{"compound": "Li₂UI₆", "space_group": "P3̄1c", "method": "r²SCAN+rVV10", "electrons per atom (filled shells, U 6d)": 2.4, "electrons per atom (filled shells, U 5f)": 2.9, "band centre from the valence band top (filled shells, U 5f) [eV]": -0.59, "electrons per atom (filled shells, I 5p)": 5.3, "band centre from the valence band top (filled shells, I 5p) [eV]": -1.95}
{"compound": "Zr₂BiSb₂", "space_group": "P4/mbm", "method": "DFT-r2SCAN", "mean interband ε2 from 800 to 2500 nm": 29}
{"compound": "Ca₂Pd₆Sb", "space_group": "C2/m", "method": "DFT-r2SCAN", "resistivity times mean free path along worst axis [×10⁻¹⁶ Ω m²]": 20.5}
{"compound": "Mg₄RhIn₃", "space_group": "P4/mmm", "method": "DFT-r2SCAN", "elastic constant (C11) [GPa]": 98.5, "elastic constant (C12) [GPa]": 36.6, "elastic constant (C13) [GPa]": 50.6, "elastic constant (C33) [GPa]": 57.6, "elastic constant (C44) [GPa]": 18.4, "elastic constant (C66) [GPa]": 40.1}